{"compound": "PbHg5", "space_group": "Pmmn", "system": "(100) surface", "method": "r2SCAN+rVV10", "workfunction [eV]": 4.2}
{"compound": "Al2Ti3O", "space_group": "P4132", "system": "(520) surface", "method": "r2SCAN", "workfunction [eV]": 3.9}
{"compound": "Ga2Ac2Te", "space_group": "R-3m", "system": "(01-15) surface", "method": "r2SCAN+D4", "workfunction [eV]": 3.1}
{"compound": "B2 ScPt", "space_group": "Pm-3m", "system": "(110) surface", "method": "r2SCAN", "workfunction [eV]": 3.6}
{"compound": "AlFe3Er2", "space_group": "R-3m", "system": "(21-31) surface", "method": "r2SCAN", "workfunction [eV]": 3.3}
{"compound": "FeSc2Pa", "space_group": "Cmcm", "system": "(010) surface, nonmagnetic calculation", "method": "r2SCAN", "workfunction [eV]": 3.5}
{"compound": "α-Ta5Si3", "space_group": "I4/mcm", "system": "(112) surface", "method": "r2SCAN", "workfunction [eV]": 3.9}
{"compound": "CoHoSi2", "space_group": "Cmcm", "system": "(101) surface, nonmagnetic calculation", "method": "r2SCAN", "workfunction [eV]": 4.2}
{"compound": "Al2GaMn", "space_group": "I4/mmm", "system": "(101) surface", "method": "r2SCAN", "workfunction [eV]": 4.3}
{"compound": "RhTiSi", "space_group": "Pnma", "system": "(112) surface", "method": "r2SCAN", "workfunction [eV]": 4.5}
{"compound": "MnTh3", "space_group": "Cmcm", "system": "(041) surface", "method": "r2SCAN", "workfunction [eV]": 3.3}
{"compound": "InSbTe4", "space_group": "C2/m", "system": "(100) surface", "method": "r2SCAN+rVV10", "workfunction [eV]": 5.3}